First-principles data

Q: What does HSE06 give for an O vacancy defect near the interface of an amorphous SiO2 film with a β-Ga2O3(-201) substrate (d = 0.4 Å from interface 2 into a-SiO2, first shell 2 Ga / 1 Si) (remark: one site in one model; this method missed its lab check)?
A: The Fermi contact coupling of 69Ga at the atom carrying the most spin, charge state +1 is 4927.6 MHz.

Task: estimate the rev-vdW-DF2 result for a 5-atom Bi cluster on Si(111), with one CH3 on each top Si atom (lowest form found, unreacted with the surface) (remark: the same calculation in r2SCAN+rVV10 missed its lab check).
Answer: −E_form per atom of the adsorbed cluster, relative to isolated adatoms (positive = stable) 2.04 eV, binding energy of one atom to the rest of the adsorbed cluster, relative to an isolated adatom (positive if bound) 1.49 eV, mean adsorption energy per atom relative to free atoms (positive = exothermic) 2.20 eV and dissociation energy into adsorbed 3-atom and 2-atom clusters 2.24 eV

Task: estimate the HSE06 ΔSCF on r2SCAN+rVV10 geometries result for a surface Ga atom (bonded to 2 As, and to O of the adsorbate; 0.8 Å below the adsorbate-free surface's top heavy atom) beside adsorbed atomic O on clean In0.5Ga0.5As(110) (adsorbate coverage of 0.69 per nm²) (remark: its lab check passed, but had no case like this; the alloy is an ordered stand-in; a bond of the surface opens).
Answer: ΔEB(Ga 2p3/2) relative to the substrate line 0.31 eV

Task: estimate the harmonic transition-state theory on RPBE//rev-vdW-DF2 result for the bond-breaking step that turns adsorbed SiH3N(CH3)2 into adsorbed SiH2N(CH3)2 plus hydrogen adatom on Co/Si-terminated CoSi2(110) (remark: an adsorbed state has a lower form, perhaps behind a barrier; it probably has a faster way to split; DFT didn't follow the whole path; the reactant is unbound in this method, so this means little).
Answer: log10(kf/s⁻¹) at 200 °C 11.6, log10(kf/s⁻¹) at 300 °C 11.7 and log10(kf/s⁻¹) at 400 °C 11.7

Task: estimate the B3LYP-D4/C-PCM result for the second transition state in the aqueous cleavage of the Sc-O bond of Sc(OH)F(H2O)-OSc(OH)2(H2O) (a cluster model of Sc2O3) by H2O2 (keeping its O-O bond) (3 further explicit waters, etchant at 1 mol/L, a path on which the metal first binds the new group; at this point: H transfer).
Answer: length of the Sc–O bond to the leaving group 2.068 angstrom and magnitude of the imaginary wavenumber 385 cm^-1

Task: estimate the PBE0-D3(BJ) on r2SCAN+rVV10 geometries result for the reaction Al-O + H2 → Al-H + H-O of one molecule with one Al-O bond in glassy LaAlO3 (lowest obtained in a survey of bonds of the same type) (remark: the same calculation in r2SCAN+rVV10 missed its lab check on reaction energies; a learned potential made the glass; the search is unsure in glasses with a metal; the attacked bond doesn't fully break).
Answer: product-state energy with the free molecule plus empty glass as the zero of energy (negative = more stable) -0.22 eV

Task: estimate the r2SCAN result for erbium incorporated on the aluminum sublattice in Y3Al5O12 garnet (substitutional site 16a, coordination number 6 with O ligands, mean bond length at the site 1.92 Å) (remark: this charge state isn't settled).
Answer: shortest Er–O separation, defect charge +1 2.15 angstrom and erbium displacement from the lattice site in the +1 charge state 0.05 angstrom

Q: What does HSE06 give for selenium incorporated on the tellurium sublattice in zinc-blende ZnTe?
A: The single stable charge state of the dopant is 0.00 e.